Task: estimate the r²SCAN result for Co5Mn3Te8 in P-4m2.
Answer: density 5.46 g/cm³, energy above competing phases 95 meV/atom and cohesive energy 3.42 eV/atom

Q: What does r²SCAN give for VMnB3 in Cmcm?
A: The density is 5.73 g/cm³, the cohesive energy is 5.97 eV/atom and the states at Fermi level is 0.33 per eV per atom.

Q: What does r2SCAN+rVV10 give for NaSnN in P63mc?
A: The density is 5.01 g/cm³ and the cohesive energy is 3.36 eV/atom.

Task: estimate the r2SCAN+rVV10 result for InSeF in R3m.
Answer: density 6.25 g/cm³, energy above competing phases 107 meV/atom and cohesive energy 3.61 eV/atom

Task: estimate the r2SCAN+rVV10 result for Sc3CNHCl in P2/m.
Answer: density 3.51 g/cm³, energy above competing phases 34 meV/atom, cohesive energy 5.67 eV/atom and states at Fermi level 0.06 per eV per atom

Task: estimate the r²SCAN result for LuMn3Rh4 in Im-3m.
Answer: density 10.34 g/cm³, energy above competing phases 14 meV/atom, cohesive energy 5.03 eV/atom and states at Fermi level 0.67 per eV per atom

Q: What does r²SCAN give for Mg5Tl in R3?
A: The density is 3.84 g/cm³, the energy above competing phases is 50 meV/atom, the cohesive energy is 1.76 eV/atom and the states at Fermi level is 0.40 per eV per atom.

Task: estimate the r²SCAN result for CrMnOsAl in F-43m.
Answer: density 9.88 g/cm³, energy above competing phases 80 meV/atom, cohesive energy 4.80 eV/atom and states at Fermi level 0.58 per eV per atom

Q: What does r2SCAN+rVV10 give for V4S9I4 in P4/nmm?
A: The density is 3.53 g/cm³, the energy above competing phases is -13 meV/atom and the cohesive energy is 3.90 eV/atom.

Q: What does r2SCAN+U give for Ac2NiCoO6 in P21/c?
A: The density is 9.07 g/cm³.

Task: estimate the r²SCAN result for Ni2MnO4 in Imma.
Answer: density 5.71 g/cm³, energy above competing phases 154 meV/atom, cohesive energy 4.84 eV/atom and states at Fermi level 0.25 per eV per atom

Task: estimate the r²SCAN result for L12 FePd3.
Answer: density 10.83 g/cm³, energy above competing phases 2 meV/atom, cohesive energy 4.40 eV/atom and states at Fermi level 0.46 per eV per atom